First-principles data

* interstitial Ru in p-OSG (SiCOH), CH3/Si = 2/3, in charge state 0, mean value across supercells: PBEsol on r2SCAN geometries (remark: not checked against measurements; the glass is a bond-switching model; an electronic state is unsure; a saddle is unconfirmed; a lower path may be missing) ΔE‡ for 10 Å migration from the lowest-energy site 2.47 eV
* excess Mg atom in borophosphosilicate glass with B/Si = 3/14 and P/Si = 2/14, in charge state 0, mean value across supercells: PBEsol on r2SCAN geometries (remark: not checked against measurements; the glass is a bond-switching model; a lower path may be missing) ΔE‡ for 10 Å migration from the lowest-energy site 2.31 eV
* additional Y atom in F-doped silica glass (SiOF) with 7% F, in charge state +1, mean value across supercells: HSE06 on r2SCAN geometries (remark: not checked against measurements; the glass is a bond-switching model; charge or spin leaves the guest in some cells; a lower path may be missing; an electronic state is unsure) ΔE‡ for 10 Å migration from the lowest-energy site 2.95 eV
* Ni interstitial in hydrogenated amorphous silicon carbonitride (a-SiCN:H, 21 at.% H), in charge state 0, mean value across supercells: r2SCAN+rVV10 on r2SCAN geometries (remark: not checked against measurements; the glass is a bond-switching model; the guest binds to a flaw of the glass in some cells) ΔE‡ for 10 Å migration from the lowest-energy site 2.34 eV
* interstitial Zn in amorphous SnO<sub>2</sub>, in charge state +2, mean value across supercells: HSE06 on r2SCAN geometries (remark: not checked against measurements; a learned potential made the glass; may be too low, as a lower state was found) ΔE‡ for 10 Å migration from the lowest-energy site 2.45 eV
* interstitial Ni in amorphous HfAl<sub>2</sub>O<sub>5</sub>, in charge state 0, mean value across supercells: PBEsol on r2SCAN geometries (remark: not checked against measurements; a learned potential made the glass) ΔE‡ for 10 Å migration from the lowest-energy site 1.82 eV
* extra rhodium atom in sp² amorphous BN, in charge state 0, mean value across supercells: r2SCAN (remark: not checked against measurements; the glass is a bond-switching model; the guest binds to a flaw of the glass in some cells; may be too low, as a lower state was found) ΔE‡ for 10 Å migration from the lowest-energy site 1.78 eV
* interstitial Ru in amorphous Zn<sub>2</sub>SiO<sub>4</sub>, in charge state +2, mean value across supercells: HSE06 on r2SCAN geometries (remark: not checked against measurements; a learned potential made the glass; a lower path may be missing) ΔE‡ for 10 Å migration from the lowest-energy site 2.77 eV
* one Ni interstitial in carbon-doped oxide (SiCOH) with a methyl-to-Si ratio of 1/3, in charge state +1, mean value across supercells: HSE06 on r2SCAN geometries (remark: not checked against measurements; the glass is a bond-switching model; a saddle is unconfirmed; a lower path may be missing) ΔE‡ for 10 Å migration from the lowest-energy site 0.76 eV
* interstitial Ir in amorphous Ta<sub>3</sub>N<sub>5</sub>, in charge state +1, mean value across supercells: PBEsol on r2SCAN geometries (remark: not checked against measurements; a learned potential made the glass; a lower path may be missing) ΔE‡ for 10 Å migration from the lowest-energy site 2.49 eV
* excess Zn atom in borophosphosilicate glass with B/Si = 3/14 and P/Si = 2/14, in charge state 0, mean value across supercells: HSE06 on r2SCAN geometries (remark: not checked against measurements; the glass is a bond-switching model) ΔE‡ for 10 Å migration from the lowest-energy site 2.15 eV
* interstitial Zr in amorphous Si<sub>3</sub>N<sub>4</sub>, in charge state 0, mean value across supercells: r2SCAN+rVV10 on r2SCAN geometries (remark: not checked against measurements; a learned potential made the glass; an electronic state is unsure; the guest binds to a flaw of the glass in some cells; a lower path may be missing) ΔE‡ for 10 Å migration from the lowest-energy site 5.39 eV
* interstitial Ni in amorphous ZrSiO<sub>4</sub>, in charge state +2, mean value across supercells: HSE06 on r2SCAN geometries (remark: not checked against measurements; a learned potential made the glass) ΔE‡ for 10 Å migration from the lowest-energy site 1.98 eV
* a-SiOₓ, x = 1.75, with a single Mo interstitial, in charge state 0, mean value across supercells: HSE06 on r2SCAN geometries (remark: not checked against measurements; the glass is a bond-switching model) ΔE‡ for 10 Å migration from the lowest-energy site 2.17 eV
* Ir interstitial in hydrogenated amorphous silicon carbonitride (a-SiCN:H, 21 at.% H), in charge state 0, mean value across supercells: PBEsol on r2SCAN geometries (remark: not checked against measurements; the glass is a bond-switching model; charge or spin leaves the guest in some cells; the guest binds to a flaw of the glass in some cells; the glass settles at the lowest site, which raises the barrier; a lower path may be missing) ΔE‡ for 10 Å migration from the lowest-energy site 4.43 eV
* interstitial Ag in amorphous HfSiO<sub>4</sub>, in charge state 0, mean value across supercells: HSE06 on r2SCAN geometries (remark: not checked against measurements; a learned potential made the glass; charge or spin leaves the guest in some cells) ΔE‡ for 10 Å migration from the lowest-energy site 1.25 eV